{"compound": "amorphous InGaZnO4", "system": "O atom (bonded to 2 In, 1 Ga and 1 Zn; 3.33 Å from the defect) at an O vacancy (charge +2; the missing O was bonded to 3 In and 1 Ga; nearest metals In at 2.2 Å, Ga at 2.4 Å, In at 2.4 Å, In at 2.6 Å and Ga at 3.4 Å)", "method": "r2SCAN", "remark": "such values missed their lab check; a learned potential made the glass", "¹⁷O quadrupole coupling C_Q (eQV_zz/h) [MHz]": -1.67, "quadrupolar asymmetry": 0.88}